DFT results

r²SCAN run on PtAg3 in Pm-3m, Ir substituting for Pt, 1 in 8 finished: density of states within about 0.4 eV of the Fermi level = 0.382 states/eV per atom
r²SCAN run on hafnium zirconium silicide HfZr3Si8 in Cm finished: energy of formation = -0.64 eV/atom